Formula & Case & Functional & Remark & Result \\
\hline
antiparallel bilayer of CdI2-type ZnCl2 on H-MoTe2 midway between AbA BaC and AbA CbA stacking & site order bottom to top, uppercase = anion, coherently strained layers & r²SCAN+rVV10 & not checked against measurements & total energy minus that of the AbA BaC stacking sequence 14.07 meV per unit cell; vdW gap d$_{vdW}$ (atomic plane to atomic plane) 3.537 Å; potential step (top vacuum minus bottom vacuum) 121.6 mV \\
isolated neutral Ga–Br atom pair & pair potential normalized to the Coulomb repulsion of the bare nuclei, lowest electronic state obtained & scalar-relativistic r²SCAN & not checked against measurements & interatomic screening function at 0.6 Å separation 0.0374; interatomic screening function at 0.7 Å separation 0.0248; interatomic screening function at 0.8 Å separation 0.0161; interatomic screening function at 0.9 Å separation 0.0108; interatomic screening function at 1 Å separation 0.00741; interatomic screening function at 1.1 Å separation 0.00518 \\
reaction SiH2I2* → SiH2I* + I* on Si-terminated ZrSi2(021) (axes c < a < b) & - & r²SCAN+rVV10//rev-vdW-DF2 & the same calculation in rev-vdW-DF2 missed its lab check & activation energy (E$_{a}$) relative to the adsorbed reactant state 0.02 eV; transition-state energy referenced to the vapour-phase reactant -0.62 eV \\
CH$_{2}$C(O)CHCO* → CH$_{2}$C(CH)O* + CO* on Rh(111) & - & harmonic transition-state theory on r²SCAN+rVV10//rev-vdW-DF2 & the same calculation in rev-vdW-DF2 missed its lab check on barriers; the slab's lower magnetic state isn't used & lg(k$_{fwd}$/s⁻¹) at 200 °C 4.4; lg(k$_{fwd}$/s⁻¹) at 300 °C 6.1; lg(k$_{fwd}$/s⁻¹) at 400 °C 7.3; log10 of the reverse rate constant in s⁻¹ at 300 °C, per site at unit coverages 2.1 \\
epitaxial Pt strained to the in-plane lattice of Pd(100) & - & rev-vdW-DF2 & the same calculation in r2SCAN+rVV10 missed its lab check on wetting & layer 1 addition energy per atom, relative to the equilibrium bulk metal (negative: wets) 0.11 eV; incremental formation energy per atom of layer 2 vs. unstrained bulk metal 0.01 eV; incremental formation energy per atom of layer 3 vs. unstrained bulk metal -0.01 eV; change in surface energy on adding the first monolayer, relative to the bulk metal 0.22 J m-2; energy per atom to bury the first monolayer beneath the top substrate layer -0.16 eV \\
gaseous Ga(NH3)⁻ & triplet, in loosely held pieces, anion of: amminegallium & ωB97X-D3(BJ) & - & E$_{ZPE}$ 0.970 eV; lowest harmonic frequency 94 cm⁻¹; highest harmonic vibrational frequency 3591 cm⁻¹ \\
hydroxylated α-Al$_{2}$O$_{3}$(0001) with 15.3 bridging OH/nm², after substitution of 0.7 OH/nm² by Cl & A = 1.37 nm² per surface cell & RPBE//r²SCAN+rVV10 & - & shift of the vacuum level from the unmodified surface, relative to the potential deep in the slab 0.56 eV \\
short-circuited Al/PbTiO$_{3}$/Al heterostructure (tetragonal P4mm film, all layers (001)-oriented) & 17 cation planes thick, ending in TiO2, fcc Al strained to fit the film, abrupt single-domain model, planes counted from the interface that the polarization points away from & r²SCAN+rVV10 & not checked against measurements & DOS at the Fermi level in cation layer 13 0.53 per eV per cation; DOS at the Fermi level in cation layer 14 0.0064 per eV per cation; DOS at the Fermi level in cation layer 15 0.71 per eV per cation; DOS at the Fermi level in cation layer 16 0.024 per eV per cation; DOS at the Fermi level in cation layer 17 0.65 per eV per cation \\